Formula & Space group & Theory & ρ_calc [g/cm³] & Average nearest-neighbor distance [angstrom] & Length of lattice vector a [angstrom] & Unit cell dimension b [angstrom] & Lattice parameter c [angstrom] & Conventional-cell β [degrees] \\
\hline
Cu2Ga2Se2TeS & C2 & DFT-HSE06 & 5.372 & 2.377 & 12.45 & 5.681 & 5.690 & 116.2 \\